| compound | symmetry | system | method | remark | result | experiment |
|---|---|---|---|---|---|---|
| fcc Ti | - | - | GGA-PBE | - | D(E) averaged from about 0.4 eV below to about 0.4 eV above EF 1.702 states/eV per atom | - |
| SnPbTe2 | P4/mmm | - | GGA-PBE | - | Debye temperature from elastic constants 193.6 K | Pb0.50Sn0.50Te (alloy, NaCl type, Fm-3m): Debye temperature = 181.7 K (6.8e+19 carriers per cm³, from elastic constants) |
| LaTiTaO₆(11-20) surface | No. 149 | 5.3 Å thick | GGA-PBE | - | EA 3.83 eV | - |
| ordered CuAl₀.₅In₀.₅F₄ | No. 71 | - | GGA-PBE | - | net spin moment 0.01 μB/atom | - |
| rock-salt TiC(001) surface | No. 225 | 4.3 Å thick | PW91 | - | D(E) averaged from about 0.2 eV below to about 0.2 eV above EF 0.227 states/eV per atom | - |
| NbRu₃Al₂(10-10) surface | No. 164 | 15.0 Å thick | GGA-PBE | - | D(E) averaged from about 0.2 eV below to about 0.2 eV above EF 0.570 states/eV per atom | - |
| HfSSe | No. 11 | freestanding sheet, 1 ML | r2SCAN+D3(BJ) | doubtful | average electron effective mass 0.41 mₑ | - |
| Bi₄InSbTe₉ | No. 1 | neutral bismuth vacancy (site 4 of 4), 30-atom supercell, referenced to the pure elements | PBE+D3 | doubtful: it includes the strain energy of another functional's geometry | formation enthalpy 1.91 eV | - |
| CdInAlS₄ | No. 160 | - | PET-MAD-S 1.6+D3(BJ) (machine-learned potential) | - | mean atomic volume 22.8 Å3/atom | - |
| Li₂CuVS₄ | No. 111 | - | GGA-PBEsol | - | Debye temperature from elastic constants 225.5 K | - |
| brucite (MgH₂O₂) | - | freestanding sheet, 1 ML | r2SCAN+D3(BJ) | - | distance between the outermost atomic planes 3.981 Å; lattice constant a 3.115 Å | - |
| LaCuOSe(100) surface | No. 129 | 4.0 Å thick | MACE-MPA-0 (machine-learned potential) | - | surface energy 0.55 J/m2 | - |
| V₃B₂(100) surface | No. 127 | 11.5 Å thick | r²SCAN | doubtful: it includes the strain energy of another functional's geometry | surface energy 4.15 J/m2 | - |
| ordered SrZr₀.₅Ti₀.₅O₃ | No. 87 | nitrogen substitutional on oxygen (6-fold site), 16.7% N substitution | LDA | - | calculated largest energy gap near the Fermi level 1.488 eV; calculated occupied-unoccupied gap 0.000 eV | - |
| ordered W₀.₇₅Mo₀.₂₅S₂ | No. 25 | neutral antisite sulfur on the tungsten sublattice (site 2 of 3), 24-atom supercell, referenced to the pure elements | PBE+D3(BJ) | - | formation enthalpy 5.72 eV | - |
| Ge4SSe7 | C2 | neutral S-on-Se antisite (site 3 of 4), 36-atom cell | HSE06@PBE | - | calculated largest energy gap near the Fermi level 2.658 eV; calculated occupied-unoccupied gap 2.658 eV | - |
| Hf₂ZrSe₆ | No. 12 | freestanding sheet, 2-layer slab | rev-vdW-DF2 | - | valence band maximum below the vacuum level 5.76 eV | - |
| In₂GaSbAs₂ | No. 156 | aluminum substitutional on gallium, 1 out of 4 | GGA-PBE | - | substitutional energy -0.08 eV | - |
| Ti₂CN | No. 123 | - | GGA-PBE | - | D(E) averaged from about 0.2 eV below to about 0.2 eV above EF 0.309 states/eV per atom; average vF 6.089 10⁵ m/s | - |
| Ga₂O₃(11-20) surface | No. 148 | 5.1 Å thick | RPBE | - | valence band maximum below the vacuum level 6.96 eV | - |
| ordered GaP₀.₄As₀.₆(010) surface | No. 8 | 5.9 Å thick | HSE06@PBE | - | EA 4.67 eV | - |
| ordered Mg₀.₅Zn₀.₅O(110) surface | No. 123 | 10.6 Å thick | GGA-PBE | - | calculated energy gap 1.34 eV | Mg0.5Zn0.5O (alloy): band gap = 4.5 eV (film) |
| Hf2NbN3 | Immm | (001) surface, 4.7 Å film | SevenNet-l3i5 (machine-learned potential) | - | surface energy 2.63 J/m2 | - |
| Ga₃BP₄ | No. 160 | - | PET-OMAD-S (machine-learned potential) | - | VRH shear modulus G 53.54 GPa; modulus of elasticity (Hill average) 135.0 GPa; elastic tensor component C11 165.6 GPa; elastic tensor component C12 59.90 GPa; elastic tensor component C13 47.61 GPa; elastic tensor component C33 205.9 GPa | - |